First-principles data

DFT-HSE06 run on hexagonal La2O3 (P-3m1, no. 164), Y–vacancy complex (Y_La–V_O), charge -1, spin 1/2, on the O site with 6 La at a mean 2.73 Å, about C1 symmetry, nucleus: La with 7 O at 2.37 to 2.91 Å, 3.73 Å from the atom with the most spin (remark: this charge is never the stable one; the defect's images may have set the spin's place; the isotropic part lacks core polarization) finished: ¹³⁹La isotropic hyperfine coupling constant = -7.68 MHz, ¹³⁹La dipolar hyperfine term A_dip (A∥ = A_iso + 2A_dip) = 4.02 MHz
r2SCAN with HSE06 band edges run on cubic Sc2O3 (Ia-3, no. 206), Ni interstitial (Ni_i), in the growth that favours it most, with chemical potentials relative to the elements of 0 eV for Ni (remark: a lower state may be missing; not checked against measurements) finished: defect formation energy at the valence band maximum (q = +3) = -3.75 eV, defect formation energy at the valence band maximum (q = +2) = -3.10 eV, defect formation energy at the valence band maximum (q = +1) = 0.01 eV, defect formation energy at the valence band maximum (q = 0) = 3.61 eV, formation energy (EF = Eg/2) = 2.59 eV
rev-vdW-DF2//r2SCAN+rVV10 run on clean InP(110), neutral As atom on P's site, 1.47 nm² cell (remark: r2SCAN+rVV10 missed its lab check) finished: ΔE_seg from layer 6 to the surface layer, negative when the atom prefers the surface layer = -0.26 eV, ΔE_seg(L6→L2), negative for favourable segregation = -0.02 eV, segregation energy from the sixth atomic layer to the third atomic layer, negative if favourable = -0.04 eV, E_seg(6→4), negative = favourable = 0.00 eV
ωB97M-V//ωB97X-D3(BJ) run on the gas-phase dissociative ionization e⁻ + Zr(NHMe)(NMe2)3 → Zr(NMe2)3 + NHMe⁺ (rearranged) + 2 e⁻ (remark: not checked against measurements) finished: Eth (thermochemical, 0 K) = 9.94 eV
r2SCAN+rVV10 run on a-HfO2 with F coverage of 6.7 nm⁻², surface Hf atom (bonded to 7 O, and to F of the adsorbate; 3.8 Å below the adsorbate-free surface's top heavy atom) beside intact adsorbed F2, coverage 0.84 per nm² (remark: one small patch, and a learned potential made the glass; the surface is metastable, as it has a lower form; partly dissociated, with a bond stretched by over 18%; at best metastable, as a reacted form is lower) finished: Hf-O bond length (min) = 2.07 angstrom, longest Hf–O bond length = 2.42 angstrom, bond length between surface Hf and adsorbate F = 2.25 angstrom
HISS run on V_O with 2 H added near the interface of Al2O3 on As-terminated In0.5Ga0.5As(001), 1.0 Å into the amorphous Al2O3 from interface 1, the upper As-terminated (001) face of In0.5Ga0.5As against Al2O3 (remark: one site in one model; one charge is only metastable; the passivant doesn't stay bonded at the defect; includes a wider rearrangement of the stack; the same calculation in HSE06 missed its lab check) finished: E(+2/0) − EV, with EV of In0.5Ga0.5As = -0.79 eV
DD-r2SCAN run on tetragonal SrTiO3, substitutional Au impurity at the Ti site (Au_Ti), net spin 1 μB at charge 0 and 0 μB at charge -1 (remark: one charge is never the lowest (negative U); depends on the cell's size; may include a distortion of the host itself; such barriers missed their lab check, and real ones can be far lower) finished: electron capture barrier Eb (classical, CCD, initial charge state q = 0) = 0.05 eV, Marcus activation energy for electron capture by the defect in charge state 0 = 0.05 eV, classical barrier to hole trapping by the defect in charge state -1, from configuration-coordinate curves = 0.22 eV, Marcus barrier height for hole trapping at the defect with charge -1 = 0.14 eV
r2SCAN+rVV10 run on (101) face of low cristobalite (SiO2) bearing 4.9 Cl atoms per nm², etch step (*O)3SiCl + HF(g) + H2O(g) → (*O)2SiClF + *OH + H2O(g) (HF breaking the Si-O back bond, with H2O as the proton's relay), 1.63 nm² cell finished: zero-point energy term ΔZPE in the reaction barrier from the adsorbed state = 0.04 eV, zero-point vibrational energy (ZPVE) contribution to the transition state energy relative to isolated reactants = 0.19 eV, zero-point energy correction to the co-adsorption energy of the two reactant molecules = 0.15 eV, ZPE(separated products) − ZPE(separated reactants) = 0.11 eV